Calculated properties

Ba₂EuSbO₆ (I4/m) by r2SCAN+rVV10 => magnetic moment 0.60 μB/atom
BeSiO₃ (R3̄c) by PBE => magnetic moment 0.00 μB/atom
Co₄NiRh (P2₁/m) by r2SCAN => largest atomic moment 2.05 μB, magnetisation 1.55 T, size of the spin polarisation at Fermi level 62 %, lead of parallel spins over the best other order 57 meV per magnetic atom
CrF₃ (Imma) by r2SCAN+U => formation energy -3.03 eV/atom [experiment: CrF3 (R-3c): formation enthalpy = -1159 kJ/mol (298 K)]
RbCuO₂ (Cmcm), spin-paired calculation by r2SCAN => density 3.87 g/cm³, cohesive energy 3.72 eV/atom
fluorite SiO₂ by PBE => density 4.15 g/cm³, energy above competing phases 1279 meV/atom, cohesive energy 5.11 eV/atom [experiment: SiO2 (phase not stated): density = 2.65 g/cm³ (crystalline); SiO2 (α-tridymite): cohesive energy = 6.3675 eV per atom (0 K)]
PbSb₂F₁₂ (P3̄) by r2SCAN => magnetic moment 0.00 μB/atom
BaLaCu₄O₈ (Pmmm) by r2SCAN => volume 14.6 Å³/atom